Calculated properties

| formula | case | functional | remark | result |
|---|---|---|---|---|
| the aqueous cleavage of the Si-N bond of Si(NH2)2(OH)-NH2 (a cluster model of silicon nitride) by H2F3⁻ | 3 further explicit waters, etchant at 1 mol/L, associative path | LC-ωPBE-D3(BJ)/SMD//B3LYP-D4 | this method missed its lab check; the change with temperature is unreliable; ωB97M-V's Si-N barriers are far below those from measured etch rates | base-10 logarithm of the per-bond Eyring rate in s⁻¹ at 80 °C and an etchant concentration of 1 mol L⁻¹ 7.8 |
| the aqueous cleavage of the Sn-O bond of Sn(OH)3-OIn(OH)2(H2O) (a cluster model of an oxide of In, Ga, Zn or Sn, such as IGZO or ITO) by water | 3 further explicit waters, in pure water, hydrolysis | LC-ωPBE-D3(BJ)/SMD//B3LYP-D4 | this method missed its lab check; the change with temperature is unreliable; the metal has fewer neighbors than in many solids, so may react far more easily than its film; the metal may hold too few waters; ωB97M-V's barriers on metals are below measured ones; forms with a further bridge, which can be much lower, were left out | decadic logarithm of the Eyring–Polanyi rate per bond in s⁻¹ at 80 °C in neat water 6.1; decadic logarithm of the Eyring–Polanyi rate per bond in s⁻¹ at 160 °C in neat water 7.6 |
| oxidative reaction of CH3C(O)OOH with the Si–H bond of SiH(SiH3)(OH)–H (a molecular model of silicon) in aqueous medium | with 3 extra water molecules treated explicitly, 1 mol L⁻¹ etchant, oxidation via a multistep mechanism | r²SCAN-D4/SMD//B3LYP-D4 | this method missed its lab check; the change with temperature is unreliable | base-10 logarithm of the per-bond Eyring rate in s⁻¹ at 80 °C and an etchant concentration of 1 mol L⁻¹ 2.0 |
| OH⁻-mediated scission of the Ge-O bond in Ge(OH)3-OH, in water | 3 additional explicit water molecules, 1 M etchant, associative mechanism | DLPNO-CCSD(T)/CBS//B3LYP-D4 plus ωB97M-V/SMD solvation | this method missed its lab check; the change with temperature is unreliable | base-10 logarithm of the per-bond Eyring rate in s⁻¹ at 80 °C and an etchant concentration of 1 mol L⁻¹ 5.9 |
| Sn-N scission by H3PO4 at an oxidized Sn nitride surface (aqueous, cluster model Sn(OH)3-NHSn(OH)3) | with 3 extra explicit water molecules and 1 M etchant, route where the new group first attaches to the metal | PBE0-D3(BJ)/SMD//B3LYP-D4 | this method missed its lab check; the change with temperature is unreliable; rough, as its top isn't a saddle; the metal has fewer neighbors than in many solids, so may react far more easily than its film; the metal may hold too few waters; ωB97M-V's barriers on metals are below measured ones; forms with a further bridge, which can be much lower, were left out | base-10 logarithm of the per-bond Eyring rate in s⁻¹ at 80 °C and an etchant concentration of 1 mol L⁻¹ 3.4; base-10 logarithm of the per-bond Eyring rate in s⁻¹ at 160 °C and an etchant concentration of 1 mol L⁻¹ 5.2 |
| the aqueous cleavage of the Si-O bond of SiH(CH3)2-OSiH3 (a cluster model of a silylated oxide or low-k film) by acid hydrolysis with H3O⁺ | 3 further explicit waters, etchant at 1 mol/L, associative path | r²SCAN-D4/SMD//B3LYP-D4 | this method missed its lab check; the change with temperature is unreliable; probably too high, as the hydronium must stay beside the bond | base-10 logarithm of the per-bond Eyring rate in s⁻¹ at 80 °C and an etchant concentration of 1 mol L⁻¹ -1.8; base-10 logarithm of the per-bond Eyring rate in s⁻¹ at 160 °C and an etchant concentration of 1 mol L⁻¹ -0.8 |
| the aqueous cleavage of the Sn-O bond of Sn(OH)3-OIn(OH)2(H2O) (a cluster model of an oxide of In, Ga, Zn or Sn, such as IGZO or ITO) by HCl | 3 further explicit waters, etchant at 1 mol/L, its parts already together, a path on which the metal first binds the new group | PBE0-D3(BJ)/SMD//B3LYP-D4 | this method missed its lab check; the change with temperature is unreliable; the metal has fewer neighbors than in many solids, so may react far more easily than its film; the metal may hold too few waters; ωB97M-V's barriers on metals are below measured ones; forms with a further bridge, which can be much lower, were left out | base-10 logarithm of the per-bond Eyring rate in s⁻¹ at 80 °C and a pre-associated etchant concentration of 1 mol L⁻¹ 6.0 |
| the aqueous oxidation of the Si-Ge bond of SiH(OH)2-GeH3 (a cluster model of SiGe) by H2O2 with F⁻ | 3 further explicit waters, etchant at 1 mol/L, its parts already together, multistep oxidation | r²SCAN-D4/SMD//B3LYP-D4 | this method missed its lab check; the change with temperature is unreliable; ωB97M-V's barriers for Ge and SiGe are far above those from measured etch rates | base-10 logarithm of the per-bond Eyring rate in s⁻¹ at 80 °C and a pre-associated etchant concentration of 1 mol L⁻¹ 6.7 |
| Si–N bond-breaking reaction between H2F3⁻ and a cluster mimicking silicon nitride (Si(NHSiH3)2(NH2)-NHSiH3) under aqueous conditions | 3 additional explicit water molecules, 1 M etchant, associative mechanism | PBE0-D3(BJ)/SMD//B3LYP-D4 | this method missed its lab check; the change with temperature is unreliable; probably overstates the barrier, as another protonated group would leave first; ωB97M-V's Si-N barriers are far below those from measured etch rates | base-10 logarithm of the per-bond Eyring rate in s⁻¹ at 80 °C and an etchant concentration of 1 mol L⁻¹ 6.6 |
| the aqueous oxidation of the Ge-Si bond of GeH3-SiH3 (a cluster model of SiGe) by H2O2 with HCl | 3 further explicit waters, etchant at 1 mol/L, its parts already together, one-step oxidation | PBE0-D3(BJ)/SMD//B3LYP-D4 | this method missed its lab check; the change with temperature is unreliable; another saddle is lower in this method; ωB97M-V's barriers for Ge and SiGe are far above those from measured etch rates | base-10 logarithm of the per-bond Eyring rate in s⁻¹ at 80 °C and a pre-associated etchant concentration of 1 mol L⁻¹ -7.8 |
| Si-N bond breaking by aqueous NH4⁺/HF2⁻ etchant in the Si nitride model cluster Si(NHSiH3)(OH)2-NHSiH3 | 3 extra explicit H2O, [preassociated etchant] = 1 M, associative mechanism | LC-ωPBE-D3(BJ)/SMD//B3LYP-D4 | this method missed its lab check; the change with temperature is unreliable; ωB97M-V's Si-N barriers are far below those from measured etch rates | base-10 logarithm of the per-bond Eyring rate in s⁻¹ at 80 °C and a pre-associated etchant concentration of 1 mol L⁻¹ 3.4 |
| the aqueous cleavage of the Ge-O bond of Ge(OGeH3)2(OH)-OGeH3 (a cluster model of GeO2) by OH⁻ | 3 further explicit waters, etchant at 1 mol/L, associative path | PBE0-D3(BJ)/SMD//B3LYP-D4 | this method missed its lab check; the change with temperature is unreliable | base-10 logarithm of the per-bond Eyring rate in s⁻¹ at 80 °C and an etchant concentration of 1 mol L⁻¹ 5.0 |
| aqueous oxidation of the Ge-Si bond of GeH2-Si on an edge of a ten-atom cage cut from silicon and capped with H, as on a (100) face, with Si elsewhere (a cluster model of SiGe) by peracetic acid | with 3 extra water molecules treated explicitly, 1 mol L⁻¹ etchant, oxidation via a multistep mechanism | LC-ωPBE-D3(BJ)/SMD//B3LYP-D4 | this method missed its lab check; the change with temperature is unreliable; ωB97M-V's barriers for Ge and SiGe are far above those from measured etch rates | base-10 logarithm of the per-bond Eyring rate in s⁻¹ at 80 °C and an etchant concentration of 1 mol L⁻¹ -8.1 |
| SiH(GeH3)2-H + NH2O⁻ (aqueous Si-H cleavage, SiGe cluster model) | 3 additional explicit water molecules, 1 M etchant, associative mechanism | r²SCAN-D4/SMD//B3LYP-D4 | this method missed its lab check; the change with temperature is unreliable | base-10 logarithm of the per-bond Eyring rate in s⁻¹ at 80 °C and an etchant concentration of 1 mol L⁻¹ 1.8 |
| aqueous scission of the Si-Si bond in SiH2-Si by water, assisted by NH3, on the edge of a 10-atom silicon cage terminated with H, a cluster model of Si (100) | 3 additional explicit water molecules, 1 M etchant, direct pathway without adduct formation | ωB97M-V/C-PCM//B3LYP-D4 | this method missed its lab check; the change with temperature is unreliable | base-10 logarithm of the per-bond Eyring rate in s⁻¹ at 80 °C and an etchant concentration of 1 mol L⁻¹ -0.4 |
| aqueous Si(OSiH3)F2-OSiH3 + H3PO4 + H3O⁺ reaction (Si–O cleavage, SiO2 cluster model) | 3 extra explicit H2O, [preassociated etchant] = 1 M, associative mechanism | PBE0-D3(BJ)/SMD//B3LYP-D4 | this method missed its lab check; the change with temperature is unreliable | base-10 logarithm of the per-bond Eyring rate in s⁻¹ at 80 °C and a pre-associated etchant concentration of 1 mol L⁻¹ 0.5; base-10 logarithm of the per-bond Eyring rate in s⁻¹ at 160 °C and a pre-associated etchant concentration of 1 mol L⁻¹ 0.8 |
| the aqueous cleavage of the Si-F bond of Si(OH)3-F by acid hydrolysis with H3O⁺ | 2 further explicit waters, etchant at 1 mol/L, associative path | ωB97M-V/C-PCM//B3LYP-D4 | this method missed its lab check; the change with temperature is unreliable; probably too high, as the hydronium must stay beside the bond | base-10 logarithm of the per-bond Eyring rate in s⁻¹ at 80 °C and an etchant concentration of 1 mol L⁻¹ -1.5; base-10 logarithm of the per-bond Eyring rate in s⁻¹ at 160 °C and an etchant concentration of 1 mol L⁻¹ -0.3 |
| the aqueous cleavage of the Si-N bond of Si(NHSiH3)2F-NHSiH3 (a cluster model of silicon nitride) by acetic acid | 3 further explicit waters, etchant at 1 mol/L, associative path | r²SCAN-D4/SMD//B3LYP-D4 | this method missed its lab check; the change with temperature is unreliable; ωB97M-V's Si-N barriers are far below those from measured etch rates | base-10 logarithm of the per-bond Eyring rate in s⁻¹ at 80 °C and an etchant concentration of 1 mol L⁻¹ 3.8 |
| aqueous cleavage of the Si-Si bond of SiH(OSiH3)2-SiH3 (a cluster model of silicon's native oxide) by water (helped by NH3) | 3 additional explicit water molecules, 1 M etchant, associative mechanism | LC-ωPBE-D3(BJ)/SMD//B3LYP-D4 | this method missed its lab check; the change with temperature is unreliable | base-10 logarithm of the per-bond Eyring rate in s⁻¹ at 80 °C and an etchant concentration of 1 mol L⁻¹ 2.1 |
| aqueous-phase Ge–Ge cleavage reaction of GeH2(GeH3)-GeH3 (a cluster model for Ge) with F⁻ | 2 additional explicit water molecules, 1 M etchant, direct pathway without adduct formation | LC-ωPBE-D3(BJ)/SMD//B3LYP-D4 | this method missed its lab check; the change with temperature is unreliable; ωB97M-V's barriers for Ge and SiGe are far above those from measured etch rates | base-10 logarithm of the per-bond Eyring rate in s⁻¹ at 80 °C and an etchant concentration of 1 mol L⁻¹ -11.5 |
| Si–O bond-breaking reaction of Si(OSiH3)2F-OSiH3 (SiO2 cluster model) in water with NH2OH as the O-nucleophile | 3 additional explicit water molecules, 1 M etchant, associative mechanism | r²SCAN-D4/SMD//B3LYP-D4 | this method missed its lab check; the change with temperature is unreliable | base-10 logarithm of the per-bond Eyring rate in s⁻¹ at 80 °C and an etchant concentration of 1 mol L⁻¹ 0.7 |
| Ge(GeH3)(OH)2-GeH3 + HF reaction in water (Ge-Ge cleavage, Ge cluster model) | no further explicit waters, etchant at 1 mol/L, direct path with no adduct | r²SCAN-D4/SMD//B3LYP-D4 | this method missed its lab check; the change with temperature is unreliable; ωB97M-V's barriers for Ge and SiGe are far above those from measured etch rates | base-10 logarithm of the per-bond Eyring rate in s⁻¹ at 80 °C and an etchant concentration of 1 mol L⁻¹ -11.0 |
| Si-Si scission by HF(aq) (Si model cluster: SiH(SiH3)2-SiH3) | 2 additional explicit water molecules, 1 M etchant, direct pathway without adduct formation | r²SCAN-D4/SMD//B3LYP-D4 | this method missed its lab check; the change with temperature is unreliable | base-10 logarithm of the per-bond Eyring rate in s⁻¹ at 80 °C and an etchant concentration of 1 mol L⁻¹ -8.1 |
| aqueous cleavage of the Si-O bond of SiH2(SiH3)-OH (a cluster model of silicon) by acid hydrolysis with H3O⁺ | 3 additional explicit water molecules, 1 M etchant, associative mechanism | PBE0-D3(BJ)/SMD//B3LYP-D4 | this method missed its lab check; the change with temperature is unreliable; probably too high, as the hydronium must stay beside the bond | base-10 logarithm of the per-bond Eyring rate in s⁻¹ at 80 °C and an etchant concentration of 1 mol L⁻¹ 4.3; base-10 logarithm of the per-bond Eyring rate in s⁻¹ at 160 °C and an etchant concentration of 1 mol L⁻¹ 4.4 |
| the aqueous oxidation of the Si-Sn bond of SiH3-SnH3 (a cluster model of SiGeSn) by HO2⁻ | 3 further explicit waters, etchant at 1 mol/L, multistep oxidation | PBE0-D3(BJ)/SMD//B3LYP-D4 | this method missed its lab check; the change with temperature is unreliable | base-10 logarithm of the per-bond Eyring rate in s⁻¹ at 80 °C and an etchant concentration of 1 mol L⁻¹ 6.7 |
| Mo–O bond cleavage in MoO2(OH)-OMoO2OH (a cluster model of MoO3) by HF2⁻ in aqueous solution | no additional explicit waters, 1 M etchant, path with the incoming group binding the metal first | LC-ωPBE-D3(BJ)/SMD//B3LYP-D4 | this method missed its lab check; the change with temperature is unreliable; another path, with a much lower barrier, may be taken instead; the metal has fewer neighbors than in many solids, so may react far more easily than its film; the metal may hold too few waters; with so few waters the barrier may be far off; ωB97M-V's barriers on metals are below measured ones; forms with a further bridge, which can be much lower, were left out | base-10 logarithm of the per-bond Eyring rate in s⁻¹ at 80 °C and an etchant concentration of 1 mol L⁻¹ 10.6 |
| the aqueous cleavage of the Si-O bond of Si(OSiH3)2(NH2)-OSiH3 (a cluster model of silicon oxynitride) by H3PO4 | 3 further explicit waters, etchant at 1 mol/L, associative path | LC-ωPBE-D3(BJ)/SMD//B3LYP-D4 | this method missed its lab check; probably overstates the barrier, as another protonated group would leave first; rough, as its top isn't a saddle | base-10 logarithm of the per-bond Eyring rate in s⁻¹ at 25 °C and an etchant concentration of 1 mol L⁻¹ 4.0 |
| aqueous In–As oxidation reaction between H2O2 and the In(OH)2(H2O)–AsH2 molecular cluster model of InAs | with 3 extra water molecules treated explicitly, 1 mol L⁻¹ etchant, oxidation via a multistep mechanism | DLPNO-CCSD(T)/CBS//B3LYP-D4 plus ωB97M-V/SMD solvation | this method missed its lab check; the metal has fewer neighbors than in many solids, so may react far more easily than its film; the metal may hold too few waters; ωB97M-V's barriers on metals are below measured ones | base-10 logarithm of the per-bond Eyring rate in s⁻¹ at 25 °C and an etchant concentration of 1 mol L⁻¹ -3.2 |
| aqueous oxidation of the Ge-H bond of GeH3-H by H2O2 with F⁻ | 3 additional explicit water molecules, 1 M preassociated etchant, single-step oxidation | LC-ωPBE-D3(BJ)/SMD//B3LYP-D4 | this method missed its lab check; the change with temperature is unreliable; ωB97M-V's barriers for Ge and SiGe are far above those from measured etch rates | base-10 logarithm of the per-bond Eyring rate in s⁻¹ at 80 °C and a pre-associated etchant concentration of 1 mol L⁻¹ -15.7 |
| Al-N bond breaking by F⁻(aq) in AlN modeled as an AlCl2(H2O)-NHAl(OH)2(H2O) cluster | with 3 extra explicit water molecules and 1 M etchant, route where the new group first attaches to the metal | ωB97M-V/C-PCM//B3LYP-D4 | this method missed its lab check; the change with temperature is unreliable; the metal has fewer neighbors than in many solids, so may react far more easily than its film; the metal may hold too few waters; ωB97M-V's barriers on metals are below measured ones; forms with a further bridge, which can be much lower, were left out | base-10 logarithm of the per-bond Eyring rate in s⁻¹ at 80 °C and an etchant concentration of 1 mol L⁻¹ 5.2 |
| the aqueous cleavage of the Al-N bond of AlCl2(H2O)-NH2 (a cluster model of AlN) by OH⁻ | 3 further explicit waters, etchant at 1 mol/L, hydrolysis | DLPNO-CCSD(T)/CBS//B3LYP-D4 plus ωB97M-V/SMD solvation | this method missed its lab check; the change with temperature is unreliable; the metal has fewer neighbors than in many solids, so may react far more easily than its film; the metal may hold too few waters; ωB97M-V's barriers on metals are below measured ones | base-10 logarithm of the per-bond Eyring rate in s⁻¹ at 80 °C and an etchant concentration of 1 mol L⁻¹ 8.9 |
| breaking of the Si–O bond in the SiO2 model compound SiF3-OSi(OH)3 by the HO2⁻ ion (its O–O bond remaining unbroken) under aqueous conditions | 3 additional explicit water molecules, 1 M etchant, associative mechanism | ωB97M-V/C-PCM//B3LYP-D4 | this method missed its lab check; the change with temperature is unreliable | base-10 logarithm of the per-bond Eyring rate in s⁻¹ at 80 °C and an etchant concentration of 1 mol L⁻¹ 4.3 |